Computed values

We ran PBEsol on a neutral barium vacancy (VBa) in BaPtZn4 (Pmma, orthorhombic) (24 atoms/cell) and found that its density of electronic states g(E) within roughly 0.4 eV on either side of the Fermi level is 0.465 states/eV per atom.
We ran PBEsol+U on CuAl2-type Cr2B and found that its density of electronic states g(E) within roughly 0.4 eV on either side of the Fermi level is 0.742 states/eV per atom.
When a neutral palladium vacancy (VPd) in LaRhPdSi2 (I-4m2, tetragonal) (25 atoms/cell) is calculated with r2SCAN+SOC, the density of electronic states g(E) within roughly 0.4 eV on either side of the Fermi level is 0.670 states/eV per atom.
When ordered TiSi1.25Ge0.75 (Cm, monoclinic) is calculated with LDA (remark: doubtful: the average over energy may be far from the value at the Fermi level itself, and can even change the other way), the density of electronic states g(E) within roughly 0.4 eV on either side of the Fermi level is 0.319 states/eV per atom.
We ran MS0 on silicon on the carbon site (SiC) in W2Cr2CN3 (P-6m2, hexagonal) (1 of 4 replaced) and found that its density of electronic states g(E) within roughly 0.4 eV on either side of the Fermi level is 0.495 states/eV per atom.
We ran PBEsol+U on zinc on the niobium site (ZnNb) in NbO (Pm-3m, cubic) (1 of 12 replaced) and found that its density of electronic states g(E) within roughly 0.4 eV on either side of the Fermi level is 0.380 states/eV per atom.
When Sc2SbO2 (I4/mmm, tetragonal) is calculated with PBEsol, the density of electronic states g(E) within roughly 0.4 eV on either side of the Fermi level is 0.129 states/eV per atom.
We ran r2SCAN on bismuth on the sulfur site (Bi_{S}) (next to 3 Sn) in VSn3S4Se4 (P2/m, monoclinic) (1 of 8 replaced) and found that its density of electronic states g(E) within roughly 0.4 eV on either side of the Fermi level is 0.216 states/eV per atom, its spin polarization near E_F is 47.70 %, its total spin moment per cell is 3.074 Bohr magnetons and its maximum site-projected spin moment is 1.675 Bohr magnetons.
We ran PBEsol on a neutral gallium vacancy (VGa) (site 4 of 4) in Ti3Ga5 (Pmmm, orthorhombic) (32 atoms/cell) and found that its density of electronic states g(E) within roughly 0.4 eV on either side of the Fermi level is 0.588 states/eV per atom.
We ran HISS on La2Pd4AgSb3 (P-4m2, tetragonal) and found that its density of electronic states g(E) within roughly 0.4 eV on either side of the Fermi level is 0.278 states/eV per atom.
When nickel on the palladium site (NiPd) (site 2 of 3) in Zr3Pd4 (R-3, rhombohedral) (1 of 16 replaced) is calculated with r2SCAN, the density of electronic states g(E) within roughly 0.4 eV on either side of the Fermi level is 0.720 states/eV per atom.
We ran PBEsol on Ti2WCu (P4/mmm) and found that its density of electronic states g(E) within roughly 0.4 eV on either side of the Fermi level is 0.978 states/eV per atom.
When Ta2CoNi5Al4 (I4/mmm, tetragonal) is calculated with r2SCAN (remark: doubtful: the average over energy may be far from the value at the Fermi level itself, and can even change the other way), the density of electronic states g(E) within roughly 0.4 eV on either side of the Fermi level is 0.663 states/eV per atom.
We ran r2SCAN+rVV10 on a neutral silver vacancy (VAg) in Mg4PdAg2Sn (R-3m, rhombohedral) (32 atoms/cell) and found that its density of electronic states g(E) within roughly 0.4 eV on either side of the Fermi level is 0.273 states/eV per atom.
When a neutral titanium antisite on the molybdenum site (TiMo) (next to 2 Co, 10 Mo and 2 Ti) in TiMo6Co (C2/m, monoclinic) (24 atoms/cell) is calculated with r2SCAN, the density of electronic states g(E) within roughly 0.4 eV on either side of the Fermi level is 0.732 states/eV per atom, the spin polarization near E_F is 10.82 %, the total spin moment per cell is 6.369 Bohr magnetons and the maximum site-projected spin moment is 1.869 Bohr magnetons.
When TaNb3Ni4Pt4 (Pmm2) is calculated with r2SCAN, the density of electronic states g(E) within roughly 0.4 eV on either side of the Fermi level is 0.631 states/eV per atom.
When TiGa3O6 (R3, rhombohedral) is calculated with rVV10, the density of electronic states g(E) within roughly 0.4 eV on either side of the Fermi level is 0.348 states/eV per atom, the spin polarization near E_F is 89.22 % and the maximum site-projected spin moment is 0.818 Bohr magnetons.
When neutral interstitial sulfur (S_{i}) in ScPd5S (P4/mmm, tetragonal) (28 atoms/cell) is calculated with OFR2, the density of electronic states g(E) within roughly 0.4 eV on either side of the Fermi level is 0.436 states/eV per atom.
We ran BEEF-vdW on cadmium on the magnesium site (CdMg) in MgLa2Ir3Ge4 (P-4m2, tetragonal) (1 of 4 replaced) and found that its density of electronic states g(E) within roughly 0.4 eV on either side of the Fermi level is 0.612 states/eV per atom.
When MgLa2Pd2 (P4/mbm, tetragonal) is calculated with HSE12s, the density of electronic states g(E) within roughly 0.4 eV on either side of the Fermi level is 0.585 states/eV per atom.
When MoSi2-type Ti2Pd (I4/mmm, tetragonal) is calculated with HSE12s, the density of electronic states g(E) within roughly 0.4 eV on either side of the Fermi level is 0.540 states/eV per atom.
We ran SCAN+rVV10 on lead on the arsenic site (PbAs) (5-fold site) in Ca2Ni3As4 (P4mm, tetragonal) (1 of 16 replaced) and found that its density of electronic states g(E) within roughly 0.4 eV on either side of the Fermi level is 0.483 states/eV per atom.
We ran vdW-DF3-opt1 on a neutral tungsten vacancy (VW) (next to 4 Ga and 6 Si) in W2GaSi3 (P4mm, tetragonal) (24 atoms/cell) and found that its density of electronic states g(E) within roughly 0.4 eV on either side of the Fermi level is 0.407 states/eV per atom.
We ran SCAN+rVV10 on antimony on the silicon site (SbSi) in KEuSiS4 (P2_1/m, monoclinic) (1 of 4 replaced) and found that its density of electronic states g(E) within roughly 0.4 eV on either side of the Fermi level is 0.595 states/eV per atom, its spin polarization near E_F is 88.15 %, its total spin moment per cell is 25 Bohr magnetons and its maximum site-projected spin moment is 6.330 Bohr magnetons.
We ran SCAN+rVV10 on rock-salt InSe and found that its density of electronic states g(E) within roughly 0.4 eV on either side of the Fermi level is 0.413 states/eV per atom.
We ran r2SCAN on copper on the niobium site (CuNb) in Nb3Te4 (P6_3/m, hexagonal) (1 of 12 replaced) and found that its density of electronic states g(E) within roughly 0.4 eV on either side of the Fermi level is 0.400 states/eV per atom.
We ran PBEsol on a neutral hafnium antisite on the zirconium site (HfZr) in Hf4ZrC4N (R3m, rhombohedral) (40 atoms/cell) and found that its density of electronic states g(E) within roughly 0.4 eV on either side of the Fermi level is 0.162 states/eV per atom.
We ran r2SCAN+SOC on a neutral silicon vacancy (VSi) (site 5 of 7) in ordered Si3.5Ge1.5C2 (P1, triclinic) (28 atoms/cell) and found that its density of electronic states g(E) within roughly 0.4 eV on either side of the Fermi level is 0.140 states/eV per atom.
When Ir3NiB3 (R-3, rhombohedral) is calculated with HSE06, the density of electronic states g(E) within roughly 0.4 eV on either side of the Fermi level is 0.265 states/eV per atom.
We ran PBEsol on Zn substituting for Ag in PtAg3 (Pm-3m) (1 in 24) and found that its density of electronic states g(E) within roughly 0.4 eV on either side of the Fermi level is 0.308 states/eV per atom.
We ran HISS on In5Sn2Bi4 (P2/m, monoclinic) and found that its density of electronic states g(E) within roughly 0.4 eV on either side of the Fermi level is 0.420 states/eV per atom.
When a neutral tungsten antisite on the titanium site (WTi) in TiNbWN3 (P-6, hexagonal) (36 atoms/cell) is calculated with r2SCAN, the density of electronic states g(E) within roughly 0.4 eV on either side of the Fermi level is 0.138 states/eV per atom.